First-principles data

| crystal | symmetry | system | method | remark | result |
|---|---|---|---|---|---|
| Ti2MnIr2PdSn2 | P-4m2 | - | PET-OMat-S (machine-learned potential) | - | E_f -0.5 eV per atom |
| C4H4Cl2HgN2O | P21/c | 1.5 GPa | rVV10 | - | theoretical direct gap E_g,dir 2.880 eV |
| V2Hf3O10 | R-3m | - | DFT-r2SCAN | - | N(E) within ~0.4 eV of E_F 0.304 states/eV per atom; near-E_F spin polarization 99.68 %; maximum site-projected spin moment 1.137 Bohr magnetons |
| Cu2AlBS4 | Aem2 | - | TASK | - | optical transition energy (median) 7.124 eV |
| AlCo2Sc2 | Immm | - | DFT (LDA) | - | N(E) within ~0.2 eV of E_F 0.772 states/eV per atom |
| MgUBa2S6 | Fm-3m | - | DFT-HSE06 | - | theoretical direct gap E_g,dir 1.812 eV; harmonic mean of the directional hole effective masses 0.617 m₀ |
| Al3GaMn | Imma | (001) in-plane biaxial strain of +1.5%, no out-of-plane cell relaxation | DFT-PBEsol | - | net magnetic moment μ 0.1 μ_B/atom |
| C8H12S4 | P-1 | 1.5 GPa | mBEEF | doubtful | conduction-band effective mass 2.16 m₀ |